First-principles data

Formula  Case  Theory  Remark  Stable charge q for EF at the VBM of orthorhombic HfO₂ [e]  Stable charge q for EF at the CBM of orthorhombic HfO₂ [e]
missing oxygen atom near the interface of o-HfO₂(100) on a-SiO₂  orthorhombic HfO₂ side, distance to interface 1 = 0.7 Å  HISS  one site in one model; shallow levels aren't counted; a lower state of another sort isn't counted  2  0.00